PET-MAD-S 1.6 (machine-learned potential) predicts that monoclinic Al<sub>9</sub>NbTi<sub>2</sub> [C2/m] ((001)-plane biaxial strain: +3%, cell clamped out of plane) has an energy relative to the unstrained structure of 21.66 meV/atom and an average in-plane stress (tensile positive) of 7.007 GPa.

MACE-MPA-0 (machine-learned potential) gives orthorhombic Sc<sub>3</sub>S [Cmcm] (uniaxial strain ε = +3% along [010]) an energy relative to the unstrained structure of 3.135 meV/atom and a uniaxial normal stress (compression negative) of 1.689 GPa.

r2SCAN gives orthorhombic InScSi<sub>2</sub>O<sub>7</sub> [Imma] (biaxially strained by -3% in the (001) plane) an energy relative to the unstrained structure of 32.20 meV/atom and an average in-plane stress (tensile positive) of -18.68 GPa.

PBEsol gives CoPtPd2Si5 [P3m1] (+3% uniaxial strain along [0001]) (remark: doubtful) an energy relative to the unstrained structure of 4.771 meV/atom.

PBEsol predicts that orthorhombic Ta<sub>2</sub>TiGe<sub>6</sub> [C222] (uniaxial [001] strain of +2.4%, laterally clamped) (remark: doubtful) has an energy relative to the unstrained structure of 9.915 meV/atom.

rVV10 gives SiTe [C2] (+1% uniaxial strain along [100]) an energy relative to the unstrained structure of 0.185 meV/atom and a uniaxial normal stress (compression negative) of 0.166 GPa.

PET-OMat-S (machine-learned potential) predicts that Ti3Te4 [R-3] (-2% biaxial strain in the (0001) plane) has an energy relative to the unstrained structure of 2.804 meV/atom and an average in-plane stress (tensile positive) of -0.795 GPa.

PBEsol gives AlGa4InN6 [Cmmm] (-1.6% uniaxial strain along [001]) an energy relative to the unstrained structure of 2.025 meV/atom and a uniaxial normal stress (compression negative) of -4.196 GPa.

PBEsol gives monoclinic ordered Ga<sub>0.8</sub>Al<sub>0.2</sub>Sb [Cm] (biaxially strained by -1.6% in the (11-20) plane) an energy relative to the unstrained structure of 5.351 meV/atom and an average in-plane stress (tensile positive) of -1.820 GPa.

MACE-MPA-0 (machine-learned potential) gives rhombohedral Al<sub>3</sub>CuIr<sub>3</sub> [R3m] (biaxially strained by -3.6% in the (10-10) plane) an energy relative to the unstrained structure of 40.05 meV/atom and an average in-plane stress (tensile positive) of -13.41 GPa.

SOGGA gives ZnHg4Se2Te3 [I-4m2] (-1% biaxial strain in the (001) plane) an energy relative to the unstrained structure of 0.880 meV/atom and an average in-plane stress (tensile positive) of -0.453 GPa.

PBEsol gives monoclinic ordered Cu<sub>2</sub>ZrTe<sub>2.5</sub>S<sub>0.5</sub> [Cm] (biaxially strained by +4.5% in the (001) plane) an energy relative to the unstrained structure of 26.15 meV/atom and an average in-plane stress (tensile positive) of 3.780 GPa.

SevenNet-l3i5 (machine-learned potential) gives Sc2TiO [P63/mmc] (+2% biaxial strain in the (0001) plane, other dimensions held) an energy relative to the unstrained structure of 8.508 meV/atom and an average in-plane stress (tensile positive) of 4.111 GPa.

PBEsol gives χ-Co<sub>3</sub>W (biaxially strained by -1.2% in the (0001) plane) (remark: doubtful) an energy relative to the unstrained structure of 6.857 meV/atom.

r2SCAN gives Ba3SrTaNbO9 [P3m1] (+2% biaxial strain in the (0001) plane) an energy relative to the unstrained structure of 6.925 meV/atom and an average in-plane stress (tensile positive) of 3.678 GPa.

PET-OMat-S (machine-learned potential) predicts that powellite (calcium molybdate) (shear strain of +4.5% between the [110] and [001] directions) has an energy relative to the unstrained structure of 2.437 meV/atom and a tangential stress of 1.323 GPa.

WC predicts that hexagonal ordered Si<sub>0.5</sub>Sn<sub>0.5</sub> [P6<sub>3</sub>mc] (biaxially strained by +1% in the (0001) plane) has an energy relative to the unstrained structure of 2.369 meV/atom and an average in-plane stress (tensile positive) of 1.321 GPa.

PBEsol predicts that NbRuCo4 [F-43m] (-0.75% biaxial strain in the (111) plane) has an energy relative to the unstrained structure of 2.038 meV/atom and an average in-plane stress (tensile positive) of -3.229 GPa.

r2SCAN gives triclinic SnZnGePAs [P1] (biaxially strained by +2% in the (001) plane) an energy relative to the unstrained structure of 7.172 meV/atom and an average in-plane stress (tensile positive) of 2.524 GPa.

MACE-MPA-0+D3(BJ) (machine-learned potential) gives Mg3Hg2SeTe4 [R3m] (+2% biaxial strain in the (0001) plane) an energy relative to the unstrained structure of 5.908 meV/atom and an average in-plane stress (tensile positive) of 1.408 GPa.

MACE-MPA-0 (machine-learned potential) gives triclinic ordered Sr<sub>0.25</sub>Ca<sub>1.75</sub>Ni [P1] (biaxially strained by +3% in the (100) plane) an energy relative to the unstrained structure of 6.288 meV/atom and an average in-plane stress (tensile positive) of 1.028 GPa.

SCAN predicts that Heusler AlFe<sub>2</sub>V (biaxially strained by -0.5% in the (001) plane) has an energy relative to the unstrained structure of 1.091 meV/atom and an average in-plane stress (tensile positive) of -2.943 GPa.

r2SCAN-L predicts that trigonal Te (tellurium) [P3<sub>1</sub>21] (uniaxial [0001] strain of +2.4%, laterally clamped) has an energy relative to the unstrained structure of 3.488 meV/atom and a uniaxial normal stress (compression negative) of 1.306 GPa.

LDA gives orthorhombic KO (potassium peroxide) [Cmce] (uniaxial strain ε = -1.5% along [100]) an energy relative to the unstrained structure of 0.752 meV/atom and a uniaxial normal stress (compression negative) of -0.911 GPa.